At the rev-vdW-DF2 level, Mg_3/1T-HfS2 (monolayer) (unreacted with the surface) (remark: the same calculation in r2SCAN+rVV10 missed its lab check) shows an energy change on going from the flat-lying to the heaped or upright form of -0.12 eV.

According to HSE06+D3(BJ)//r²SCAN+rVV10, an adsorbed bismuth cluster of 2 atoms on clean GaAs(110) (unreacted with the surface) (remark: the same calculation in r2SCAN+rVV10 missed its lab check) has an energy change on going from the flat-lying to the heaped or upright form of 1.10 eV.

At the r²SCAN+rVV10 level, Mg4 supported on trimethylsilylated α-cristobalite SiO2(101) with OSiMe3 and OH surface densities of 2.4 and 2.4 nm⁻², respectively (unreacted with the surface) (remark: this method missed its lab check; the flat form isn't level) shows an energy change on going from the flat-lying to the heaped or upright form of -0.69 eV.

At the HSE06+D3(BJ)//r²SCAN+rVV10 level, an adsorbed Bi 4-mer on clean rutile-type TiO2(110) (unreacted with the surface) (remark: the same calculation in r2SCAN+rVV10 missed its lab check; depends on the slab's thickness) shows an energy change on going from the flat-lying to the heaped or upright form of -0.47 eV.